Calculated properties

Crystal & Space group & Case & Theory & Remark & Result \\
\hline
ZnRh2In & Fm-3m & on the lattice of FeRh2In & DFT-r2SCAN & - & electronic DOS in a window of about ±0.2 eV centered on the Fermi energy 0.310 states/eV per atom; avg. Fermi velocity v$_F$ 7.007 10⁵ m/s \\
FeLaMnSi$_2$ & No. 22 & - & DFT-PBEsol & - & V/N 16.2 A^3/atom \\
Al$_2$Ba$_3$O$_9$W & No. 164 & - & DFT-PBEsol & - & E$_f$ -2.90 eV/atom \\
In$_4$OSTe$_4$ & No. 44 & - & BEEF-vdW & - & electron band mass 0.18 m0 \\
CN$_2$Ta$_2$W & No. 38 & - & OFR2 & - & electronic DOS in a window of about ±0.2 eV centered on the Fermi energy 0.074 states/eV per atom \\
BiCoS$_4$ & No. 12 & - & rVV10 & - & G$_{VRH}$ 20.29 GPa; polycrystalline Young's modulus (Hill) 53.43 GPa; polycrystalline Poisson's ratio ν (Hill average) 0.317 \\
Al2WO6 & P-31m & - & DFT-PBEsol & - & θ$_D$ from the mean sound velocity 799.9 K \\
Al$_3$Au$_6$Nb$_2$Ta & No. 65 & - & DFT-HSE06 & - & V/N 16.6 A^3/atom \\
AuBa$_2$Cu & No. 123 & - & MS1 & - & V/N 31.2 A^3/atom \\
CePPd & No. 194 & - & PET-OMat-S (machine-learned potential) & without LO-TO splitting & ω$_{max}$(Γ) 294 1/cm \\
CaGa$_2$N$_4$Si & No. 121 & 6 GPa & DFT-HSE06 & - & theoretical E$_{gap}$ 3.33 eV \\
CaMg$_2$Se$_3$ & No. 71 & - & DFT-r2SCAN & - & theoretical E$_{gap}$ 2.91 eV \\
BaCu$_4$La & No. 191 & cell parameters taken from BaLaZn$_4$ & DFT-PBEsol & - & bulk resistivity × MFP, c direction 45.44 10⁻¹⁶ Ω m² \\
Au$_2$CaMg & No. 123 & +1.2% [100]/[001] shear strain & r2SCAN+SOC & - & theoretical E$_{gap}$ 0.00 eV \\
CsIrS2 & R-3m & - & DFT-PBEsol & - & E$_f$ -0.42 eV/atom \\
Co$_2$NbRu & No. 123 & - & DFT-r2SCAN & without LO-TO splitting & ω$_{max}$(Γ) 236 1/cm \\
HfS$_4$Zr & No. 10 & -3% strain applied along the [010] axis & CAM-B3LYP & - & theoretical E$_{gap}$ 4.12 eV \\
InGa3Al2Sb6 & Pmm2 & - & DFT-r2SCAN & - & E$_f$ -0.23 eV/atom \\
LiGaTe2 & I4/mcm & - & DFT-r2SCAN & - & V/N 27.3 A^3/atom \\
NiSn$_4$ & No. 139 & - & DFT-HSE06 & - & theoretical E$_{gap}$ 0.00 eV \\
Bi$_2$O$_8$SbV & No. 82 & - & AM05+U & - & theoretical direct band gap 2.335 eV \\
Br$_6$F$_3$LuY$_2$ & No. 12 & - & r2SCAN+rVV10 & - & V/N 27.8 A^3/atom \\
AsCoS & No. 31 & +1.2% [010]/[001] shear strain & DFT-PBEsol & - & electronic DOS in a window of about ±0.2 eV centered on the Fermi energy 0.087 states/eV per atom; energy relative to the unstrained structure 0.873 meV/atom; τ$_{shear}$ 1.635 GPa \\
AlAuSe$_2$ & No. 84 & cell parameters taken from AgAlSe$_2$ & RS-DDH & - & theoretical direct band gap 4.453 eV \\
AgAsSc$_2$Se$_2$ & No. 119 & - & DFT-PBEsol & without LO-TO splitting & ω$_{max}$(Γ) 269 1/cm \\
O$_6$SeSnSr & No. 149 & cell parameters taken from SrSnTeO$_6$ & PBE0-1/3 & - & theoretical E$_{gap}$ 5.37 eV \\
C$_2$Hf$_3$N & No. 164 & - & MACE-MPA-0 (machine-learned potential) & without LO-TO splitting & ω$_{max}$(Γ) 576 1/cm \\
C$_2$Nb$_2$Ti & No. 71 & - & MACE-MPA-0 (machine-learned potential) & - & bulk elastic modulus 191 GPa \\
Zr2MoAu & P4/mmm & - & DFT-PBEsol & - & intrinsic resistivity at 300 K 26.1 uOhm cm \\
Al$_7$As$_2$P$_4$Sb & No. 160 & - & DFT-PBEsol & - & bulk elastic modulus 75 GPa \\
GeSSeSn & No. 160 & - & DFT-HSE06 & - & theoretical E$_{gap}$ 0.55 eV \\
Ge$_2$SSn$_2$Te$_3$ & No. 6 & - & evGW0@PBEsol & - & theoretical E$_{gap}$ 0.58 eV \\